Calculated properties

## In-Ga-Zn oxide (amorphous, 1:3:6 metal atomic ratio), Zn atom (neighbours O at 1.85, 1.90 and 1.94 Å; nearest metal Ga at 2.98 Å; 2.41 Å from the defect) at an O vacancy (charge +2; the missing O was bonded to 2 Ga and 1 Zn; nearest metals Ga at 1.6 Å, Ga at 2.0 Å, Zn at 2.4 Å, Ga at 3.3 Å and Zn at 3.3 Å)
HSE06 ΔSCF on r2SCAN geometries results
remark: not checked against measurements; a learned potential made the glass; includes a lasting rearrangement of the glass; without the cell's charged background, about 0.2 eV higher per unit of positive charge
Zn 2p binding energy relative to the average for zinc in the defect-free film: 1.19 eV

## amorphous ternary oxide containing gallium and zinc in a mole ratio of 1 to 1, Zn atom (with a share of the trapped electrons; neighbours O at 1.95, 1.98 and 2.03 Å; nearest metal Zn at 2.48 Å; 2.08 Å from the defect) at an O vacancy (charge 0; the missing O was bonded to 1 Ga and 3 Zn; nearest metals Zn at 1.4 Å, Zn at 1.8 Å, Zn at 2.1 Å, Ga at 2.2 Å and Ga at 3.5 Å)
LAK ΔSCF on r2SCAN geometries results
remark: not checked against measurements; a learned potential made the glass
Zn 2p binding energy relative to the average for zinc in the defect-free film: -0.10 eV